Calculated properties

ωB97M-V//ωB97X-D3(BJ) predicts that the MnCl2⁻ + Cl dissociation channel of isolated MnCl3⁻ (remark: not checked against measurements) has a dissociation energy at 0 K of 4.73 eV.